Computed values

[RPBE] the Σ9 (221)[1-10] symmetric tilt grain boundary in CsCl-type RuAl (remark: not checked against measurements): GB energy = 1.392 J/m^2
[r2SCAN+rVV10] amorphous SiO₂ surface carrying 4.1 × 10¹⁴ OH/cm², band of the bend of OH bonded to Si (mixed with the motion of the slab's own bonds; Si-O stretch of OH bonded to Si; the 2nd highest in wavenumber of 3 such; one mode per cell) at the reacting site before the step O-H* + Si(nPr)(OMe)3 → O-Si(nPr)(OMe)2* + MeOH, 1.5 nm² surface cell (remark: one small patch, and a learned potential made the glass; less sure, as it couples to atoms that were held): relative contribution of the named vibration to the band = 55 %
[r2SCAN+rVV10] rs-AlN with 4.17 cation% In, stress-free, Al₄₆In₂N₄₈ SQS supercell, one configuration (remark: this method missed its lab check): total energy relative to the wurtzite structure = 356.7 meV per formula unit
[PBE0-D3(BJ)/SMD//B3LYP-D4 with no outer waters] the aqueous conversion of [VOCl(OH)(H2O)2] (distorted trigonal bipyramidal, doublet) to [VOCl(OH)(H2O)3] (octahedral, doublet), balanced by liquid water (remark: not checked against measurements): ΔG⦵ at 25 °C = 17.4 kJ/mol
[GGA-PBEsol] Pca2_1 HfO₂:(Al,Sc) with 6.25% Al and 6.25% Sc on the cation sublattice and 3.12% charge-compensating V_O on the O sublattice, zero external stress, one special quasi-random Hf₂₈Al₂Sc₂O₆₂ cell, domain-wall-free switching with interchange of the spacer and polar layers (remark: not checked against measurements): activation barrier for ferroelectric switching = 43.1 meV per formula unit, energy of the switched state referenced to the as-built state, dopants staying on the same sites = 30.1 meV per formula unit, c-axis spontaneous polarization, half the polarization change on switching = 42.5 μC cm⁻²
[r²SCAN] HfSiO4 (space group I41/amd), S on O's site: distance between S and its nearest neighbor Si in the -2 charge state = 2.34 angstrom, off-center distance of the S dopant, charge state -2 = 0.25 angstrom
[rev-vdW-DF2] the reaction CH3CH2CH2* → CH3CHCH2* + H* on Ru(0001): length of the breaking C-H bond in the transition state = 1.49 angstrom, magnitude of the imaginary frequency at the transition state in the rigid-slab approximation = 834 cm^-1, net Bader charge of the adsorbate at the transition state = -0.24 e, E_ZPE(TS) − E_ZPE(IS) = -0.11 eV
[r²SCAN] ScAl (space group Pm3̄m), Cl in an interstitial position (Clᵢ), most stable position, Cl coordination: 2 Al + 4 Sc: partial charge on chlorine from Bader analysis = -1.39 e, Bader atomic volume of chlorine = 19.4 Å3
[r2SCAN-D4/SMD//B3LYP-D4] the aqueous cleavage of the Si-N bond of Si(NH2)3-N(CH3)2 (a cluster model of SiCN) by HF, 3 further explicit waters, etchant at 1 mol/L, associative path (remark: this method missed its lab check; the change with temperature is unreliable; ωB97M-V's Si-N barriers are far below those from measured etch rates): per-bond log10 TST rate (rate in s⁻¹) for 1 M etchant at T = 80 °C = 8.9
[RPBE//rev-vdW-DF2] AlH2(Me-amd) adsorbed on Al/Co-terminated CoAl(110), Me-amd: N,N'-dimethylacetamidinate (remark: the same calculation in rev-vdW-DF2 missed its lab check on binding energies): Gibbs free energy change on adsorption (harmonic) at 200 °C and 10 Pa = -1.46 eV, Gibbs free energy change on adsorption (harmonic) at 300 °C and 10 Pa = -1.19 eV, Gibbs free energy change on adsorption (harmonic) at 400 °C and 10 Pa = -0.93 eV
[RPBE on r2SCAN geometries] WC (space group P-6m2), Cu migration by the interstitial mechanism (remark: not checked against measurements): migration barrier within the (001) plane = 3.54 eV, upper limit on the migration energy for diffusion in all three dimensions = 5.42 eV, solution energy at the highest saddle point, relative to bulk Cu = 9.97 eV
[DD-r2SCAN] diamond-cubic Ge (space group Fd-3m), Ni on Ge's site, net spin 2 μB at charge 0 and 1 μB at charge -1 (remark: the spin is unsure; such values missed their lab check): energy of the effective phonon mode at charge 0, 1D configuration coordinate for the 0/-1 transition = 9 meV, reorganization energy in charge state -1, from the optimized geometry of charge state 0 = 0.07 eV, Huang–Rhys factor S for relaxation in charge state -1 from the geometry of charge state 0 = 6.2, energy of the effective phonon mode at charge -1, 1D configuration coordinate for the 0/-1 transition = 11 meV
[r2SCAN with HSE06 band edges] sinoite (Si₂ON₂), Co in an interstitial position (Coᵢ) (remark: a lower state may be missing): most positive stable charge state = 2 e
[PBEsol ΔSCF on r2SCAN+rVV10 geometries] bare (010) surface of NiSi (space group Pnma, b < a and b < c), surface Si atom (bonded to 4 Ni and Si, and to Br of the adsorbate; 0.1 Å above the adsorbate-free surface's top heavy atom) beside reacted SiBr4 (split into Br3Si (on Ni and Si) and Br (on Si)), adsorbed at a surface density of 0.89 × 10¹⁴ per cm² (remark: its lab check passed, but had no case like this; the thin slab distorts; the surface is metastable, as it has a lower form; other products may be lower): Si 2p3/2 core-level binding energy relative to E_F (calibrated against one experimental peak) = 99.95 eV, E_B(Si 2p3/2) − E_B(substrate Si 2p3/2) = 0.18 eV
[r²SCAN] Si-doped Σ5 (210)[001] symmetric tilt grain boundary of bcc W, one solute per 0.90 nm² of boundary area (remark: only its sign was checked against measurements): change in Griffith work of interfacial separation per solute atom (Rice-Wang, negative if embrittling), solute kept at the site where cleavage finds it = -0.51 eV, change in the Griffith work of interfacial separation due to the solute (solute left at the site where cleavage finds it) = -0.09 J/m^2
[HSE06 on r2SCAN+rVV10 geometries] polar Pca2₁ HfO₂ containing Bi on 6.25% of cation sites together with compensating O-site vacancies on 1.56% of O sites, stress-free, single Hf₃₀Bi₂O₆₃ special quasirandom structure, lowest-barrier path found without constraints for polarization reversal in 32 formula units (remark: not checked against measurements): activation barrier for ferroelectric switching = 63.4 meV per formula unit
[rev-vdW-DF2] surface reaction SiH₂F* → SiHF* + H* on the Ni-terminated δ-Ni₂Si(100) surface (axes b < a < c): length of the breaking Si-H bond in the transition state = 2.27 angstrom, magnitude of the imaginary frequency at the transition state in the rigid-slab approximation = 533 cm^-1, net Bader charge of the adsorbate at the transition state = 0.16 e, E_ZPE(TS) − E_ZPE(IS) = -0.07 eV
[r2SCAN ΔSCF] low-density non-crystalline InGaZnO₄ (mass density 5.53 g/cm³), Zn atom (neighbours O at 1.92, 1.96, 1.98 and 2.02 Å; nearest metal Zn at 2.95 Å), pristine, quenched model 6 (remark: not checked against measurements; a learned potential made the glass): XPS chemical shift ΔE_b of the Zn 2p level relative to its mean in the defect-free film = 0.28 eV
[rev-vdW-DF2] NH₃ adsorbed on Si-terminated IrSi(011) (axes b < a < c) (remark: this method missed its lab check): binding energy to the surface (negative if bound) = -1.26 eV
[GGA-PBEsol] Si₀.₅Ge₀.₅(100)-(2×1) with the single dangling bond of every dimer atom passivated by H, band of the Mo-Si stretch of Si bonded to two Ge, Mo and Si (mixed with the motion of the slab's own bonds; one mode per cell) at the reacting site after the step Si-H* + MoO2Cl2 → Si-MoO2Cl* + HCl, 1.2 nm² surface cell (remark: one random arrangement of the alloy; the product may have lower forms; less sure, as it couples to atoms that were held): ω_harm = 382 cm^-1
[ωB97M-V/SMD//B3LYP-D4] aqueous reaction of HOCl with Ge(GeH₃)(OH)₂-GeH₃ (a model cluster for germanium) that oxidizes the Ge–Ge bond, reactants plus 3 explicit H2O, etchant conc. 1 M, multistep oxidative route (remark: this method missed its lab check): free energy of the pre-reaction complex with respect to the isolated reactants at 25 °C = 14.2 kJ/mol, ΔG(separated reactants → TS1) for Ge-O formation with 3 H transfers at 25 °C = 75.5 kJ/mol, ΔG_IM relative to the sum of the isolated reactants (adduct intermediate, T = 25 °C) = 20.6 kJ/mol, Gibbs energy of the second transition state relative to the separated reactants (Ge-O forms, Ge-Ge breaks and O-Cl breaks, 25 °C) = 103.8 kJ/mol, relative free energy of the product complex (PC) at 25 °C, with the sum of the isolated reactants set to zero = -296.3 kJ/mol
[r2SCAN+rVV10] free-standing (001) slab of polar orthorhombic (Pca21) Hf₀.₅Zr₀.₅O₂ with 6 cation layers, polar axis c, Hf and Zr in alternate planes, 1×2 cell, with 2 × (OH⁻ added on the positive face and H⁺ added on the negative face), doped with 1 Sr for Hf and 1 O vacancy per 53 Å² cell, dopants in the outermost cation layer at the polarization's positive face (remark: not checked against measurements; includes a lasting rearrangement of the host): mean effective coordination number (ECoN) of Sr = 6.8, average bond length d_avg at the Sr site = 2.629 angstrom, avg. Sr partial charge (Bader) = 1.66 e, distance from the O vacancy to the nearest Sr atom = 1.59 angstrom, avg. bond-vector change (far from dopants) = 0.01 angstrom
[rev-vdW-DF2] Ni(PF₃)₄ on Al/Ni-terminated NiAl(110) in the presence of preadsorbed Al(CH₃) (4.9 × 10¹⁴ cm⁻²), supercell area of 1.64 nm²: r(Ni–P) within the adsorbate = 2.10 angstrom, r(F–P) within the adsorbate = 1.58 angstrom
[r²SCAN] amorphous In-Ga-Zn oxide (In:Ga:Zn = 2:1:2), O atom (bonded to 2 In, 1 Ga and 1 Zn; 3.27 Å from the defect) at an O vacancy (charge +2; the missing O was bonded to 3 In and 1 Zn; nearest metals In at 2.1 Å, Zn at 2.1 Å, In at 2.3 Å, In at 2.7 Å and In at 3.3 Å) (remark: not checked against measurements; a learned potential made the glass; without the cell's charged background, about 0.2 eV higher per unit of positive charge; with the core hole its sign may differ): O 1s BE shift (initial state only) vs. mean O BE of the defect-free film = -0.26 eV, change in the atom's initial-state O 1s binding energy on introducing the defect = -0.20 eV